crystal  system  method  min. d(F–Ru), adsorbate F to surface Ru [angstrom]
XeF2 adsorbed on Ru(0001), with a quarter layer of O in hcp hollows (2×2)  coverage 0.99 per nm², reacted: split into Xe (on Ru) and 2 × F (on Ru), 2 Xe-F bonds opened  vdW-DF2  1.98